Calculated properties

* CaBi2F8 (I4/mmm): WC conduction-band effective mass 0.58 m_e
* Al3Sc3YN7 (Cm, No. 8), neutral Al vacancy (site 3 of 3), calculated in a cell of 42 atoms: DD-r²SCANH (remark: doubtful: the moment doesn't fit the electron count, so bands are partly filled on this k-mesh) computed widest band gap in the vicinity of the Fermi level 0.628 eV, computed energy gap between occupied and unoccupied states 0.000 eV, net magnetic moment of the simulation cell (spin only) 1.5 μ_B, maximum local spin moment 0.531 μ_B
* CuIrMo6 (Pm-3, No. 200): r²SCAN+SOC electronic DOS in a window of about ±0.4 eV centered on the Fermi energy 0.949 states/eV per atom
* SnCdRb2Te4 (I-42m, No. 121): r2SCAN conduction-band effective mass 0.36 m_e
* PtTi2ScN (I4/mcm, No. 140), (100) facet, thickness t = 11.4 Å: PET-OMAD-S (machine-learned potential) surface energy per unit area 1.93 J/m2
* ordered Ga0.75Al0.25P0.25As0.75 (P3m1, No. 156), (11-20) facet, thickness t = 9.9 Å: AM05 computed band gap Eg 1.44 eV
* MgHgSe2 (P1), Zn substituting for Hg (site 1 of 2), 1 in 8: r2SCAN ΔE_sub -1.09 eV
* ordered Cd0.4Zn0.6S0.4Te0.6 (Cm, No. 8), In at the Cd position (next to 4 Te), 1 of 6 replaced: PBEsol+D3(BJ) (remark: doubtful: the moment doesn't fit the electron count, so bands are partly filled on this k-mesh) computed energy gap between occupied and unoccupied states 0.000 eV
* Cu4CaAs2 (P42/mnm, No. 136): r2SCAN E_form -0.43 eV/atom
* InSiTe3 (P-31m), sheet, 1 layer: PBEsol+D3 directional harmonic mean hole mass ⟨1/mh*⟩⁻¹ 0.290 m_e
* GaInCdO4 (Cm, No. 8), neutral In vacancy (6-fold site), calculated in a cell of 28 atoms: r2SCAN net magnetic moment of the simulation cell (spin only) 3 μ_B, maximum local spin moment 0.531 μ_B
* NiRh4 (I4/m, No. 87), (110) facet, thickness t = 12.5 Å: r²SCAN+rVV10 electronic DOS in a window of about ±0.2 eV centered on the Fermi energy 1.569 states/eV per atom